Relaxed structures from a DFT study of these cases:
- a 2-atom Ta cluster on bare CoSi2(111), ending in a Si-Co-Si trilayer
- a single Ta adatom on bare CoSi2(111), ending in a Si-Co-Si trilayer
- a 3-atom Ta cluster on bare CoSi2(111), ending in a Si-Co-Si trilayer
- a 4-atom Ta cluster on bare CoSi2(111), ending in a Si-Co-Si trilayer
- a 5-atom Ta cluster on bare CoSi2(111), ending in a Si-Co-Si trilayer
- a 6-atom Ta cluster on bare CoSi2(111), ending in a Si-Co-Si trilayer

They can include metastable forms and reference structures, such as a clean host or a free molecule. Learned potentials proposed many of the starting structures, and made any amorphous part.

A slab (Co27Si54Ta4, net moment 2 μB), relaxed in r2SCAN+rVV10 with the first 27 atoms held:
85
Lattice="11.2586 0 0 -5.6293 9.7502 0 0 0 26.1" pbc="T T F"
Si 0 0 2
Si 3.753 0 2
Si 7.506 0 2
Si -1.876 3.25 2
Si 1.876 3.25 2
Si 5.629 3.25 2
Si -3.753 6.5 2
Si 0 6.5 2
Si 3.753 6.5 2
Co 0 2.167 2.766
Co 3.753 2.167 2.766
Co 7.506 2.167 2.766
Co -1.876 5.417 2.766
Co 1.876 5.417 2.766
Co 5.629 5.417 2.766
Co -3.753 8.667 2.766
Co 0 8.667 2.766
Co 3.753 8.667 2.766
Si 1.876 1.083 3.532
Si 5.629 1.083 3.532
Si 9.382 1.083 3.532
Si 0 4.333 3.532
Si 3.753 4.333 3.532
Si 7.506 4.333 3.532
Si -1.876 7.584 3.532
Si 1.876 7.584 3.532
Si 5.629 7.584 3.532
Si 0.026 2.173 5.022
Si 3.737 2.166 5.026
Si 7.51 2.169 5.032
Si -1.858 5.436 5.022
Si 1.893 5.426 5.004
Si 5.607 5.421 5.028
Si 3.746 8.646 5.028
Si -3.752 8.667 5.025
Si -0.008 8.654 5.027
Co 5.625 1.081 5.832
Co 9.407 1.078 5.839
Co 0.037 4.355 5.847
Co 7.514 4.358 5.839
Co 5.617 7.576 5.85
Co 1.87 1.085 5.883
Co 3.724 4.335 5.865
Co -1.878 7.577 5.883
Co 1.863 7.557 5.865
Si -1.851 3.265 6.587
Si 5.605 3.268 6.605
Si 1.88 9.72 6.605
Si 1.894 3.227 6.705
Si -3.773 6.549 6.651
Si -0.011 6.527 6.705
Si 3.746 6.496 6.68
Si -5.597 9.708 6.651
Si -1.909 9.731 6.651
Si 5.516 1.018 8.042
Si 9.5 1.003 8.045
Si 0.058 4.367 8.033
Si 7.495 4.476 8.045
Si 5.594 7.563 8.146
Si 1.879 1.082 8.169
Si 3.722 4.307 8.168
Si -1.876 7.586 8.169
Si 1.838 7.569 8.168
Si 7.538 2.185 8.795
Co -1.795 3.297 8.917
Co 5.62 3.258 8.938
Co 1.879 9.738 8.938
Co 3.752 -0.001 9.008
Co 3.719 6.481 8.981
Co 7.449 6.509 9.014
Co 5.608 9.697 9.014
Co 1.845 3.241 9.113
Co -0.024 6.477 9.113
Si -3.75 8.669 9.549
Si 3.746 2.159 9.682
Si 5.563 5.434 9.685
Si 3.734 8.601 9.685
Si -0.01 8.664 9.682
Si 1.97 5.47 9.801
Si 0.214 1.878 9.939
Si -2.019 5.746 9.939
Ta -0.153 4.245 10.534
Ta 9.019 1.381 10.649
Ta 7.582 3.87 10.648
Ta 6.107 1.359 10.665

A slab (Co27Si54Ta4, net moment 0.8 μB), relaxed in r2SCAN+rVV10 with the first 27 atoms held:
85
Lattice="11.2586 0 0 -5.6293 9.7502 0 0 0 26.1" pbc="T T F"
Si 0 0 2
Si 3.753 0 2
Si 7.506 0 2
Si -1.876 3.25 2
Si 1.876 3.25 2
Si 5.629 3.25 2
Si -3.753 6.5 2
Si 0 6.5 2
Si 3.753 6.5 2
Co 0 2.167 2.766
Co 3.753 2.167 2.766
Co 7.506 2.167 2.766
Co -1.876 5.417 2.766
Co 1.876 5.417 2.766
Co 5.629 5.417 2.766
Co -3.753 8.667 2.766
Co 0 8.667 2.766
Co 3.753 8.667 2.766
Si 1.876 1.083 3.532
Si 5.629 1.083 3.532
Si 9.382 1.083 3.532
Si 0 4.333 3.532
Si 3.753 4.333 3.532
Si 7.506 4.333 3.532
Si -1.876 7.584 3.532
Si 1.876 7.584 3.532
Si 5.629 7.584 3.532
Si -0.008 2.149 5.026
Si 3.748 2.15 5.037
Si 7.513 2.163 5.026
Si -1.886 5.421 5.027
Si 1.858 5.427 5.023
Si 5.641 5.429 5.037
Si -3.759 8.67 5.025
Si -0.009 8.673 5.028
Si 3.764 8.682 5.026
Co -0.01 4.321 5.845
Co 3.738 4.342 5.819
Co -1.894 7.593 5.841
Co 1.882 7.598 5.845
Co 1.873 1.068 5.854
Co 5.625 1.074 5.864
Co 9.385 1.082 5.875
Co 7.512 4.342 5.864
Co 5.641 7.594 5.854
Si 1.875 3.216 6.607
Si 5.647 3.24 6.556
Si -0.025 6.514 6.582
Si 3.782 6.518 6.607
Si 3.749 0 6.663
Si 7.512 0.043 6.654
Si 11.254 0.002 6.686
Si 9.348 3.223 6.654
Si -3.755 6.503 6.663
Si -0.117 4.25 8.047
Si 3.865 4.269 8.009
Si 1.891 7.727 8.047
Si 1.871 1.078 8.146
Si -1.871 7.58 8.13
Si 5.631 7.591 8.146
Si 5.639 1.081 8.161
Si 9.372 1.089 8.167
Si 7.513 4.326 8.161
Si 1.879 5.415 8.846
Co -0.013 6.508 8.897
Co 7.507 0.002 9.018
Co 11.248 0.006 9.004
Co 1.921 3.218 8.972
Co 9.381 3.248 9.018
Co 5.622 3.254 8.963
Co -3.738 6.507 8.97
Co 3.803 6.477 8.972
Co -1.875 9.733 8.97
Si -3.762 8.672 9.541
Si 7.537 2.148 9.643
Si -0.004 2.126 9.737
Si -1.916 5.435 9.697
Si -0.036 8.691 9.697
Si 3.786 8.69 9.737
Si 3.753 2.043 9.807
Si 5.736 5.479 9.807
Ta 3.383 4.546 10.644
Ta 0.375 4.58 10.629
Ta 1.85 7.136 10.629
Ta 5.632 3.248 11.206

A slab (Co27Si54Ta4, net moment 0.3 μB), relaxed in r2SCAN+rVV10 with the first 27 atoms held:
85
Lattice="11.2586 0 0 -5.6293 9.7502 0 0 0 26.1" pbc="T T F"
Si 0 0 2
Si 3.753 0 2
Si 7.506 0 2
Si -1.876 3.25 2
Si 1.876 3.25 2
Si 5.629 3.25 2
Si -3.753 6.5 2
Si 0 6.5 2
Si 3.753 6.5 2
Co 0 2.167 2.766
Co 3.753 2.167 2.766
Co 7.506 2.167 2.766
Co -1.876 5.417 2.766
Co 1.876 5.417 2.766
Co 5.629 5.417 2.766
Co -3.753 8.667 2.766
Co 0 8.667 2.766
Co 3.753 8.667 2.766
Si 1.876 1.083 3.532
Si 5.629 1.083 3.532
Si 9.382 1.083 3.532
Si 0 4.333 3.532
Si 3.753 4.333 3.532
Si 7.506 4.333 3.532
Si -1.876 7.584 3.532
Si 1.876 7.584 3.532
Si 5.629 7.584 3.532
Si 0.009 2.165 5.034
Si 3.756 2.163 5.03
Si 7.489 2.178 5.03
Si -1.884 5.415 5.029
Si 1.874 5.41 5.039
Si 5.635 5.411 5.033
Si -3.757 8.673 5.016
Si -0.009 8.678 5.03
Si 3.756 8.665 5.035
Co 9.375 1.087 5.822
Co -0.003 4.33 5.85
Co 3.75 4.321 5.838
Co -1.893 7.597 5.844
Co 1.872 7.59 5.85
Co 1.892 1.07 5.863
Co 5.619 1.083 5.866
Co 7.506 4.338 5.871
Co 5.644 7.59 5.855
Si -0.006 0.014 6.595
Si 7.511 0.017 6.625
Si 1.873 3.24 6.634
Si 9.378 3.247 6.641
Si -0.006 6.495 6.628
Si 3.761 6.492 6.575
Si 3.759 0.008 6.684
Si 5.631 3.249 6.677
Si 7.497 6.488 6.676
Si -1.907 7.555 8.04
Si 5.62 1.092 8.147
Si 9.363 1.109 8.094
Si 3.772 4.338 8.12
Si -0.019 4.364 8.127
Si 5.67 7.548 8.137
Si 1.858 7.575 8.122
Si 1.912 1.072 8.151
Si 7.495 4.364 8.168
Co 11.229 0.015 8.866
Co 9.378 3.24 8.946
Co 1.881 3.259 8.925
Co 3.765 6.496 8.916
Co 7.528 0.038 8.978
Co 5.623 3.25 8.993
Co -0.054 6.525 8.967
Co -3.734 6.513 9.064
Co -1.854 9.698 9.053
Si 0.001 2.172 9.488
Si 3.751 2.163 9.567
Si 7.51 2.199 9.612
Si 1.813 5.402 9.616
Si 5.64 5.405 9.635
Si 3.799 8.687 9.585
Si 0.139 8.751 9.747
Si -1.881 5.223 9.816
Si -3.942 8.787 9.757
Ta -1.915 7.6 10.581
Ta 3.298 6.742 11.246
Ta 2.075 9.072 11.421
Ta 0.646 6.874 11.467

A slab (Co27Si54Ta4), relaxed in RPBE with the first 27 atoms held:
85
Lattice="11.2586 0 0 -5.6293 9.7502 0 0 0 26.1" pbc="T T F"
Si 0 0 2
Si 3.753 0 2
Si 7.506 0 2
Si -1.876 3.25 2
Si 1.876 3.25 2
Si 5.629 3.25 2
Si -3.753 6.5 2
Si 0 6.5 2
Si 3.753 6.5 2
Co 0 2.167 2.766
Co 3.753 2.167 2.766
Co 7.506 2.167 2.766
Co -1.876 5.417 2.766
Co 1.876 5.417 2.766
Co 5.629 5.417 2.766
Co -3.753 8.667 2.766
Co 0 8.667 2.766
Co 3.753 8.667 2.766
Si 1.876 1.083 3.532
Si 5.629 1.083 3.532
Si 9.382 1.083 3.532
Si 0 4.333 3.532
Si 3.753 4.333 3.532
Si 7.506 4.333 3.532
Si -1.876 7.584 3.532
Si 1.876 7.584 3.532
Si 5.629 7.584 3.532
Si -3.759 8.67 5.045
Si -0.005 2.147 5.058
Si 3.75 2.154 5.067
Si 7.508 2.165 5.052
Si -1.885 5.422 5.058
Si 1.859 5.427 5.061
Si 5.639 5.426 5.067
Si -0.007 8.672 5.058
Si 3.767 8.681 5.057
Co 1.875 1.063 5.92
Co 5.625 1.074 5.938
Co 9.38 1.084 5.944
Co -0.01 4.316 5.925
Co 3.74 4.341 5.899
Co 7.511 4.342 5.937
Co -1.898 7.596 5.907
Co 1.888 7.601 5.927
Co 5.645 7.595 5.918
Si 1.88 3.214 6.734
Si 5.653 3.237 6.704
Si -0.026 6.515 6.696
Si 3.787 6.514 6.737
Si 3.753 0.002 6.787
Si 7.508 0.046 6.77
Si 11.251 0.004 6.797
Si 9.344 3.226 6.769
Si 7.503 6.5 6.785
Si 3.872 4.265 8.138
Si -0.11 4.245 8.18
Si -1.877 7.583 8.236
Si 1.9 7.724 8.183
Si 1.874 1.069 8.254
Si 5.641 1.09 8.28
Si 9.368 1.092 8.276
Si 7.505 4.321 8.279
Si 5.642 7.593 8.252
Si 1.887 5.413 9.002
Co -3.739 6.505 9.138
Co -0.028 6.516 9.054
Co -1.872 9.735 9.141
Co 7.513 0.008 9.193
Co 11.239 0.011 9.16
Co 1.935 3.191 9.152
Co 9.38 3.241 9.188
Co 5.616 3.257 9.166
Co 3.841 6.478 9.157
Si -3.765 8.674 9.757
Si 0 2.124 9.938
Si 7.522 2.159 9.869
Si -1.921 5.435 9.904
Si -0.038 8.693 9.906
Si 3.791 8.688 9.942
Si 3.758 2.019 10.066
Si 5.77 5.472 10.079
Ta 0.389 4.593 10.84
Ta 1.849 7.116 10.844
Ta 3.392 4.543 10.852
Ta 5.616 3.227 11.488

A slab (Co27Si54Ta4, net moment 1.4 μB), relaxed in RPBE with the first 27 atoms held:
85
Lattice="11.2586 0 0 -5.6293 9.7502 0 0 0 26.1" pbc="T T F"
Si 0 0 2
Si 3.753 0 2
Si 7.506 0 2
Si -1.876 3.25 2
Si 1.876 3.25 2
Si 5.629 3.25 2
Si -3.753 6.5 2
Si 0 6.5 2
Si 3.753 6.5 2
Co 0 2.167 2.766
Co 3.753 2.167 2.766
Co 7.506 2.167 2.766
Co -1.876 5.417 2.766
Co 1.876 5.417 2.766
Co 5.629 5.417 2.766
Co -3.753 8.667 2.766
Co 0 8.667 2.766
Co 3.753 8.667 2.766
Si 1.876 1.083 3.532
Si 5.629 1.083 3.532
Si 9.382 1.083 3.532
Si 0 4.333 3.532
Si 3.753 4.333 3.532
Si 7.506 4.333 3.532
Si -1.876 7.584 3.532
Si 1.876 7.584 3.532
Si 5.629 7.584 3.532
Si 1.876 5.417 5.045
Si 0.016 2.168 5.059
Si 3.736 2.168 5.059
Si 7.506 2.167 5.069
Si -1.867 5.43 5.059
Si 5.62 5.43 5.059
Si -3.753 8.667 5.054
Si -0.007 8.652 5.059
Si 3.76 8.652 5.059
Co 5.613 1.074 5.916
Co 9.399 1.074 5.916
Co 0.018 4.344 5.909
Co 3.734 4.344 5.909
Co 7.506 4.353 5.916
Co 1.876 7.562 5.909
Co 1.876 1.081 5.953
Co -1.879 7.585 5.952
Co 5.631 7.585 5.953
Si -1.854 3.263 6.721
Si 5.606 3.263 6.721
Si 1.876 9.724 6.721
Si 1.877 3.248 6.778
Si -3.753 6.539 6.787
Si -0.002 6.501 6.778
Si 3.755 6.501 6.778
Si -5.596 9.731 6.787
Si -1.91 9.731 6.787
Si 5.522 1.022 8.179
Si 9.489 1.022 8.179
Si -0.002 4.332 8.241
Si 3.755 4.332 8.241
Si 7.506 4.457 8.179
Si 1.876 7.586 8.241
Si 1.876 1.057 8.3
Si -1.899 7.596 8.3
Si 5.652 7.596 8.3
Si 7.506 2.167 9.059
Co 1.876 3.248 9.125
Co -1.838 3.272 9.118
Co 5.591 3.272 9.118
Co -0.002 6.501 9.125
Co 3.754 6.501 9.125
Co 1.876 9.706 9.118
Co 3.766 0.007 9.226
Co 11.245 0.007 9.226
Co 7.506 6.485 9.226
Si 1.876 5.417 9.743
Si -3.753 8.667 9.819
Si 0.073 2.203 9.919
Si 3.68 2.203 9.919
Si -1.808 5.461 9.919
Si 5.561 5.461 9.919
Si -0.005 8.585 9.919
Si 3.757 8.585 9.919
Ta 6.012 1.304 10.932
Ta 9 1.304 10.932
Ta 7.506 3.892 10.932
Ta 7.506 2.167 12.977

A slab (Co27Si54Ta5), relaxed in r2SCAN+rVV10 with the first 27 atoms held:
86
Lattice="11.2586 0 0 -5.6293 9.7502 0 0 0 26.1" pbc="T T F"
Si 0 0 2
Si 3.753 0 2
Si 7.506 0 2
Si -1.876 3.25 2
Si 1.876 3.25 2
Si 5.629 3.25 2
Si -3.753 6.5 2
Si 0 6.5 2
Si 3.753 6.5 2
Co 0 2.167 2.766
Co 3.753 2.167 2.766
Co 7.506 2.167 2.766
Co -1.876 5.417 2.766
Co 1.876 5.417 2.766
Co 5.629 5.417 2.766
Co -3.753 8.667 2.766
Co 0 8.667 2.766
Co 3.753 8.667 2.766
Si 1.876 1.083 3.532
Si 5.629 1.083 3.532
Si 9.382 1.083 3.532
Si 0 4.333 3.532
Si 3.753 4.333 3.532
Si 7.506 4.333 3.532
Si -1.876 7.584 3.532
Si 1.876 7.584 3.532
Si 5.629 7.584 3.532
Si -0.006 2.171 5.041
Si 3.754 2.175 5.026
Si 7.498 2.184 5.034
Si -1.886 5.401 5.037
Si 1.876 5.406 5.031
Si 5.632 5.416 5.032
Si -3.776 8.675 5.034
Si 0.004 8.671 5.025
Si 3.76 8.671 5.035
Co 1.877 1.102 5.847
Co 5.622 1.093 5.848
Co 9.372 1.095 5.835
Co -1.889 7.585 5.798
Co 1.882 7.574 5.835
Co -0.001 4.325 5.856
Co 3.749 4.333 5.878
Co 7.494 4.342 5.893
Co 5.621 7.57 5.876
Si 3.743 0.003 6.6
Si 7.5 0.005 6.617
Si 11.249 0.011 6.6
Si -0.017 6.498 6.599
Si 1.851 3.246 6.665
Si 5.641 3.246 6.685
Si 9.368 3.252 6.651
Si -3.755 6.504 6.659
Si 3.748 6.509 6.676
Si -1.862 7.607 7.989
Si 1.881 7.595 8.038
Si 1.892 1.1 8.129
Si 5.642 1.101 8.079
Si 9.342 1.091 8.126
Si -0.017 4.342 8.124
Si 3.785 4.33 8.056
Si 7.473 4.325 8.191
Si 5.6 7.557 8.165
Co -0.013 0.029 8.877
Co 3.772 0.004 8.931
Co -0.023 6.546 8.923
Co -1.881 3.256 8.979
Co -3.699 6.54 8.998
Co 1.866 9.734 8.956
Co 5.584 3.24 9.11
Co 1.898 3.252 9.056
Co 3.705 6.455 9.133
Si -0.023 2.156 9.5
Si -3.867 8.728 9.578
Si 3.851 8.725 9.634
Si 7.532 2.174 9.667
Si 1.67 5.371 9.707
Si 5.811 5.514 9.736
Si -1.928 5.327 9.753
Si 3.642 1.985 9.854
Ta -1.657 7.782 10.514
Ta 5.679 0.516 10.609
Ta 3.773 4.37 10.555
Ta 1.662 7.76 10.601
Ta -0.064 5.989 11.603
Si -0.029 8.397 12.408

A slab (Co27Si54Ta5, net moment 1.2 μB), relaxed in r2SCAN+rVV10 with the first 27 atoms held:
86
Lattice="11.2586 0 0 -5.6293 9.7502 0 0 0 26.1" pbc="T T F"
Si 0 0 2
Si 3.753 0 2
Si 7.506 0 2
Si -1.876 3.25 2
Si 1.876 3.25 2
Si 5.629 3.25 2
Si -3.753 6.5 2
Si 0 6.5 2
Si 3.753 6.5 2
Co 0 2.167 2.766
Co 3.753 2.167 2.766
Co 7.506 2.167 2.766
Co -1.876 5.417 2.766
Co 1.876 5.417 2.766
Co 5.629 5.417 2.766
Co -3.753 8.667 2.766
Co 0 8.667 2.766
Co 3.753 8.667 2.766
Si 1.876 1.083 3.532
Si 5.629 1.083 3.532
Si 9.382 1.083 3.532
Si 0 4.333 3.532
Si 3.753 4.333 3.532
Si 7.506 4.333 3.532
Si -1.876 7.584 3.532
Si 1.876 7.584 3.532
Si 5.629 7.584 3.532
Si 0 2.212 5.034
Si 3.79 2.183 5.018
Si 7.468 2.183 5.018
Si -1.876 5.405 5.026
Si 1.876 5.405 5.026
Si 5.629 5.37 5.019
Si -3.725 8.666 5.026
Si 0 8.673 5.028
Si 3.725 8.666 5.026
Co 1.911 1.118 5.823
Co 9.347 1.118 5.823
Co 5.629 7.547 5.79
Co 5.629 1.085 5.88
Co 0 4.345 5.91
Co 3.755 4.314 5.872
Co 7.504 4.314 5.872
Co -1.871 7.583 5.885
Co 1.871 7.583 5.885
Si 0 0.009 6.375
Si 3.736 6.452 6.599
Si 7.522 6.452 6.599
Si 3.774 0.015 6.654
Si 7.485 0.015 6.653
Si 5.629 3.242 6.714
Si -1.877 3.294 6.679
Si 1.877 3.294 6.679
Si 0 6.476 6.651
Si 5.63 7.398 7.977
Si 1.956 1.224 8.057
Si 9.303 1.224 8.057
Si -1.771 7.499 8.091
Si 1.771 7.499 8.091
Si 5.629 1.066 8.185
Si 3.763 4.328 8.177
Si 7.495 4.328 8.177
Si 0 4.392 8.21
Co 0 0.084 8.592
Si 3.828 8.68 8.949
Co 5.629 3.213 9.037
Co 3.776 6.503 9.003
Co 7.483 6.503 9.004
Si -3.828 8.679 8.951
Co -1.888 9.726 9.047
Co 1.888 9.726 9.047
Co 1.899 3.258 9.052
Co 9.36 3.258 9.051
Co 0 6.538 9.143
Si 3.764 2.17 9.725
Si 7.495 2.171 9.724
Si 0 2.354 9.708
Si 5.629 5.347 9.684
Si -1.89 5.374 9.759
Si 1.89 5.375 9.758
Si 0.001 8.732 9.9
Ta 5.628 8.046 10.635
Ta 1.565 0.632 10.714
Ta 9.694 0.632 10.714
Ta -2.274 7.785 10.664
Ta 2.277 7.785 10.664

A slab (Co27Si54Ta5, net moment 0.1 μB), relaxed in r2SCAN+rVV10 with the first 27 atoms held:
86
Lattice="11.2586 0 0 -5.6293 9.7502 0 0 0 26.1" pbc="T T F"
Si 0 0 2
Si 3.753 0 2
Si 7.506 0 2
Si -1.876 3.25 2
Si 1.876 3.25 2
Si 5.629 3.25 2
Si -3.753 6.5 2
Si 0 6.5 2
Si 3.753 6.5 2
Co 0 2.167 2.766
Co 3.753 2.167 2.766
Co 7.506 2.167 2.766
Co -1.876 5.417 2.766
Co 1.876 5.417 2.766
Co 5.629 5.417 2.766
Co -3.753 8.667 2.766
Co 0 8.667 2.766
Co 3.753 8.667 2.766
Si 1.876 1.083 3.532
Si 5.629 1.083 3.532
Si 9.382 1.083 3.532
Si 0 4.333 3.532
Si 3.753 4.333 3.532
Si 7.506 4.333 3.532
Si -1.876 7.584 3.532
Si 1.876 7.584 3.532
Si 5.629 7.584 3.532
Si -0.005 2.146 5.023
Si 3.753 2.167 5.031
Si 7.491 2.157 5.025
Si -1.882 5.414 5.028
Si 1.901 5.42 5.034
Si 5.614 5.409 5.025
Si -3.773 8.673 5.023
Si 0.015 8.686 5.034
Si 3.759 8.671 5.018
Co 9.368 1.07 5.844
Co 0.017 4.319 5.823
Co -1.88 7.605 5.823
Co 1.908 7.602 5.849
Co 5.611 7.577 5.844
Co 1.869 1.079 5.865
Co 5.632 1.083 5.893
Co 3.754 4.336 5.893
Co 7.489 4.324 5.851
Si 9.381 3.227 6.609
Si 0.033 6.519 6.574
Si 7.485 6.511 6.609
Si 5.618 9.744 6.648
Si 3.748 0.036 6.665
Si 7.506 0.006 6.69
Si 1.906 3.228 6.665
Si 5.599 3.233 6.688
Si 3.758 6.497 6.69
Si 0.09 4.285 8.024
Si -1.874 7.686 8.024
Si 9.363 1.095 8.134
Si 7.395 4.269 8.081
Si 1.889 7.591 8.135
Si 5.629 7.561 8.134
Si 1.874 1.082 8.162
Si 5.613 1.098 8.191
Si 3.757 4.311 8.191
Co 9.364 3.233 8.945
Si -1.855 5.429 8.924
Co 0.031 6.518 8.897
Co 7.482 6.493 8.945
Co 5.594 9.73 8.928
Co 7.51 0.002 9.019
Co 1.84 3.248 9.027
Co 3.757 6.502 9.019
Co -1.896 9.72 9.027
Co 5.629 3.25 9.078
Si 3.723 2.149 9.59
Si 3.753 8.667 9.563
Si 0.001 2.042 9.678
Si 7.506 2.139 9.741
Si 1.997 5.371 9.732
Si 5.605 5.431 9.741
Si -3.86 8.73 9.678
Si 0.021 8.794 9.733
Ta -0.281 4.49 10.671
Ta -1.882 7.262 10.671
Ta 7.995 4.616 10.804
Ta 0.69 6.899 11.378
Ta -1.484 5.643 12.72

A slab (Co27Si54Ta5), relaxed in RPBE with the first 27 atoms held:
86
Lattice="11.2586 0 0 -5.6293 9.7502 0 0 0 26.1" pbc="T T F"
Si 0 0 2
Si 3.753 0 2
Si 7.506 0 2
Si -1.876 3.25 2
Si 1.876 3.25 2
Si 5.629 3.25 2
Si -3.753 6.5 2
Si 0 6.5 2
Si 3.753 6.5 2
Co 0 2.167 2.766
Co 3.753 2.167 2.766
Co 7.506 2.167 2.766
Co -1.876 5.417 2.766
Co 1.876 5.417 2.766
Co 5.629 5.417 2.766
Co -3.753 8.667 2.766
Co 0 8.667 2.766
Co 3.753 8.667 2.766
Si 1.876 1.083 3.532
Si 5.629 1.083 3.532
Si 9.382 1.083 3.532
Si 0 4.333 3.532
Si 3.753 4.333 3.532
Si 7.506 4.333 3.532
Si -1.876 7.584 3.532
Si 1.876 7.584 3.532
Si 5.629 7.584 3.532
Si 3.794 2.181 5.037
Si 7.464 2.181 5.037
Si 0 2.201 5.066
Si -1.874 5.404 5.058
Si 1.874 5.404 5.058
Si 5.629 5.373 5.051
Si -3.727 8.676 5.066
Si 0 8.67 5.06
Si 3.727 8.676 5.066
Co 1.924 1.13 5.894
Co 5.629 1.085 5.941
Co 9.335 1.13 5.894
Co 3.754 4.305 5.94
Co 7.504 4.305 5.939
Co 5.629 7.554 5.857
Co 0 4.337 5.982
Co -1.868 7.582 5.963
Co 1.868 7.582 5.963
Si 0 0.02 6.529
Si 3.734 6.451 6.694
Si 7.524 6.451 6.694
Si 3.774 0.008 6.769
Si 7.485 0.008 6.768
Si 5.629 3.24 6.824
Si -1.875 3.303 6.8
Si 1.875 3.303 6.801
Si 0 6.469 6.753
Si 5.629 7.396 8.083
Si 1.957 1.235 8.174
Si 9.303 1.236 8.174
Si -1.767 7.487 8.229
Si 1.765 7.487 8.23
Si 5.629 1.061 8.285
Si 3.759 4.324 8.292
Si 7.499 4.323 8.291
Si 0 4.376 8.331
Co 0 0.14 8.799
Co 3.781 6.49 9.141
Co 7.477 6.49 9.14
Si -3.826 8.679 9.083
Si 3.825 8.679 9.081
Co 5.629 3.203 9.193
Co -1.887 3.268 9.231
Co 1.886 3.267 9.231
Co -1.861 9.726 9.192
Co 1.862 9.727 9.189
Co -0.001 6.515 9.322
Si 3.764 2.171 9.936
Si 7.494 2.171 9.935
Si 5.629 5.338 9.871
Si -0.001 2.346 10.029
Si -1.913 5.402 9.957
Si 1.912 5.402 9.958
Si 0.002 8.701 10.114
Ta 5.628 8.052 10.837
Ta 1.658 0.593 10.923
Ta 9.597 0.591 10.923
Ta -2.336 7.832 10.904
Ta 2.341 7.832 10.906

A slab (Co27Si54Ta5), relaxed in RPBE with the first 27 atoms held:
86
Lattice="11.2586 0 0 -5.6293 9.7502 0 0 0 26.1" pbc="T T F"
Si 0 0 2
Si 3.753 0 2
Si 7.506 0 2
Si -1.876 3.25 2
Si 1.876 3.25 2
Si 5.629 3.25 2
Si -3.753 6.5 2
Si 0 6.5 2
Si 3.753 6.5 2
Co 0 2.167 2.766
Co 3.753 2.167 2.766
Co 7.506 2.167 2.766
Co -1.876 5.417 2.766
Co 1.876 5.417 2.766
Co 5.629 5.417 2.766
Co -3.753 8.667 2.766
Co 0 8.667 2.766
Co 3.753 8.667 2.766
Si 1.876 1.083 3.532
Si 5.629 1.083 3.532
Si 9.382 1.083 3.532
Si 0 4.333 3.532
Si 3.753 4.333 3.532
Si 7.506 4.333 3.532
Si -1.876 7.584 3.532
Si 1.876 7.584 3.532
Si 5.629 7.584 3.532
Si 3.76 8.671 5.04
Si -0.005 2.147 5.057
Si 3.755 2.168 5.061
Si 7.489 2.156 5.056
Si -1.882 5.413 5.069
Si 1.897 5.424 5.062
Si 5.612 5.408 5.055
Si -3.773 8.672 5.057
Si 0.017 8.681 5.062
Co 1.873 1.081 5.944
Co 9.363 1.069 5.908
Co 0.02 4.321 5.904
Co 7.483 4.32 5.926
Co -1.878 7.607 5.904
Co 1.911 7.603 5.917
Co 5.608 7.574 5.908
Co 5.631 1.08 5.97
Co 3.75 4.337 5.97
Si 9.38 3.229 6.719
Si 0.038 6.522 6.702
Si 7.487 6.509 6.719
Si 5.616 9.743 6.749
Si 3.749 0.036 6.782
Si 7.503 0.004 6.804
Si 1.906 3.229 6.782
Si 5.592 3.229 6.797
Si 3.755 6.496 6.804
Si 9.363 1.094 8.236
Si 0.088 4.292 8.153
Si 7.393 4.269 8.2
Si 1.895 7.594 8.245
Si 5.628 7.561 8.236
Si -1.868 7.68 8.153
Si 1.881 1.086 8.288
Si 5.613 1.095 8.314
Si 3.755 4.314 8.314
Co 9.357 3.223 9.101
Si -1.855 5.429 9.113
Co 0.044 6.526 9.077
Co 7.47 6.492 9.101
Co 5.594 9.73 9.07
Co 7.51 0.008 9.18
Co 1.839 3.262 9.208
Co 3.762 6.5 9.18
Co -1.885 9.711 9.208
Co 5.63 3.25 9.252
Si 3.721 2.148 9.787
Si 3.752 8.666 9.756
Si -0.002 2.032 9.871
Si -3.87 8.733 9.871
Si 7.502 2.126 9.957
Si 1.999 5.399 9.968
Si 5.593 5.434 9.957
Si 0.046 8.782 9.968
Ta -0.277 4.474 10.89
Ta -1.893 7.273 10.89
Ta 7.978 4.606 11.009
Ta 0.656 6.879 11.697
Ta -1.524 5.621 12.962
